Calculations on H interstitial defect in a low-density amorphous InGaZnO₄ network (5.53 g cm⁻³) (independent structural model 8 with 168 atoms) with HSE06 (relaxed in HSE06) (remark: a learned potential made the glass; the activation energy is too high, to judge by measurements) yield a long-range Em from the lowest-energy site in the +1 charge state of 1.42 eV. Calculations on amorphous indium gallium tin oxide (In:Ga:Sn = 4:1:1 in atomic ratio) with interstitial hydrogen (independent structural model 6 with 155 atoms) with r2SCAN (remark: a learned potential made the glass; the activation energy is too high, to judge by measurements on In-Ga-Zn oxides) yield a long-range Em from the lowest-energy site in the +1 charge state of 1.44 eV.